LDA run on Y2C2IBr [Cm], sheet, 1 layer (remark: doubtful) finished: E_vac − EF = 4.82 eV
GGA-PBEsol run on SnO, In substituting for Sn in a sheet, 25% In finished: E_vac − EF = 4.64 eV